Computed values

tetragonal Mn2VO6 (P42/mnm) by r2SCAN+U -> shortest Mn–O bond length 1.89 angstrom, shortest V–O bond length 1.90 angstrom
tetragonal Ni5SbAs (P4/mmm) by r2SCAN -> compression modulus 179 GPa